{"formula": "Ni3PtN", "sg": "Pm-3m, no. 221", "xc": "r²SCAN", "magnetisation [T]": 0.34, "spin polarisation at Fermi level [%]": -48}
{"formula": "Bi5Cu2O12", "sg": "C2/m, no. 12", "xc": "r2SCAN+U", "field gradient Vzz (Cu) [×10²¹ V/m²]": -2.30, "field gradient's asymmetry (Cu)": 0.36, "quadrupole coupling size (Cu) [MHz]": 12.2, "highest NQR line (Cu) [MHz]": 6.25}
{"formula": "Cs4UCl7", "sg": "C2/m, no. 12", "xc": "r2SCAN+U", "hole mass (along b) [m_e]": 9.4}
{"formula": "Zr3SiSe3", "sg": "I4132, no. 214", "xc": "r²SCAN", "nearest neighbours (Zr–Si) [Å]": 2.64, "nearest neighbours (Zr–Se) [Å]": 2.74}
{"formula": "LuRuB2", "sg": "Pnma, no. 62", "xc": "r²SCAN", "unscreened plasma energy of free electrons [eV]": 2.19, "least unscreened plasma energy over polarisations [eV]": 2.12, "lowest plasmon [eV]": 20.79, "sunlight absorbed by an opaque piece [%]": 50, "daylight through a 10 nm film [%]": 23, "width of hyperbolic range [eV]": 0.00}
{"formula": "Li2PuSe3", "sg": "C2/m, no. 12", "xc": "r²SCAN", "electrons per atom (filled shells, Pu 6d)": 2.4, "electrons per atom (filled shells, Pu 5f)": 5.1, "band centre from the valence band top (filled shells, Pu 5f) [eV]": -1.31, "electrons per atom (filled shells, Se 4p)": 4.7, "band centre from the valence band top (filled shells, Se 4p) [eV]": -1.77}
{"formula": "GdPt2Ge2", "sg": "P4/nmm, no. 129", "xc": "r²SCAN", "volume [Å³ per atom]": 18.6}
{"formula": "Y3CuAu2", "sg": "P-3m1, no. 164", "xc": "r²SCAN", "states at the Fermi level per eV per atom of its element (Y 4d)": 0.62, "states at the Fermi level per eV per atom of its element (Cu 3d)": 0.079, "states at the Fermi level per eV per atom of its element (Au 5d)": 0.073}